First-principles data

| crystal | symmetry | functional | frequency of the lowest Γ-point optical mode (negative values denote imaginary frequencies) [cm⁻¹] |
|---|---|---|---|
| monoclinic YAu6Al | C2/m | PET-OMAD-S (machine-learned potential) | 46.75 |
| monoclinic Ca2ZnNAs | P21/m | DFT-PBEsol | 67.88 |
| monoclinic Hf4NbC2N3 | Cm | DFT-PBEsol | 127.7 |
| monoclinic K2MgGeS4 | C2 | SevenNet-l3i5 (machine-learned potential) | 57.70 |
| tetragonal LaNiCuAl2 | P4/nmm | DFT-PBEsol | 45.67 |
| SrMgBiI | R-3m | rVV10 | 29.28 |
| Fe4Pd5 | I4/mmm | MEAM (force field) | 93.61 |
| SrPt3Si2 | P63/mmc | DFT-PBEsol | 33.98 |